Formula & Space group & System & Method & N(E) within ~0.2 eV of E$_{F}$ [states/eV per atom] \\
\hline
Pt2NiCu3 & C2/m & (110) surface, 10.1 Å film & GGA-PBEsol & 0.856 \\